{"formula": "reaction Rh(acac)(cod)* → Rh(acac)* + cod* on Rh(211) precovered with 7.9 O per nm²", "case": "1.78 nm² cell, acac: acetylacetonate, cod: 1,5-cyclooctadiene", "xc": "harmonic transition-state theory on optB88-vdW//rev-vdW-DF2", "remark": "the same calculation in rev-vdW-DF2 missed its lab check on clean surfaces' barriers; the surface itself rearranges; DFT didn't follow the whole path; may be too fast, as any rise to the separated fragments isn't counted", "log10 of the forward rate constant in s⁻¹ (200 °C)": 0.6, "log10 of the forward rate constant in s⁻¹ (300 °C)": 3.0, "log10 of the forward rate constant in s⁻¹ (400 °C)": 4.6}
{"formula": "the reaction NH3* + F* → NH2* + HF* on Ru(0001) precovered with 13.8 O per nm²", "case": "1.02 nm² cell", "xc": "harmonic transition-state theory on rev-vdW-DF2", "remark": "this method missed its lab check on clean surfaces' barriers; the layer rearranges into a higher form than its reference, and a lower one may exist", "log10 of the forward rate constant in s⁻¹ (200 °C, per site at unit coverages)": 8.9, "log10 of the forward rate constant in s⁻¹ (300 °C, per site at unit coverages)": 9.5, "log10 of the forward rate constant in s⁻¹ (400 °C, per site at unit coverages)": 9.9, "log10 of the backward rate constant in s⁻¹ (300 °C, per site at unit coverages)": 6.0}